Computed values

We ran DFT (PBEsol) on TaGe₃ in I4/mmm and found that its formation energy is 0.18 eV/atom. When IrPtNiAl3 in P4mm is calculated with PET-OMat-S (machine-learned potential), the elastic constant C44 is 99.04 GPa, the Poisson's ratio (Hill average) is 0.337, the longitudinal speed of sound in a polycrystal is 5.071 km/s, the transverse speed of sound in a polycrystal is 2.517 km/s and the elastic Debye temperature is 353.1 K. When HfPtSi in F-43m (-1.5% biaxial strain in the (111) plane) is calculated with DFT (PBEsol), the bulk modulus is 188 GPa. We ran DFT (r2SCAN) on BeZnS2 in P-4m2 and found that its formation energy is -1.07 eV/atom.